intermetallic NiAl in R-3m, No. 166 / DFT-PBE / lattice parameter a 2.731 angstrom / unit-cell parameter c 11.71 angstrom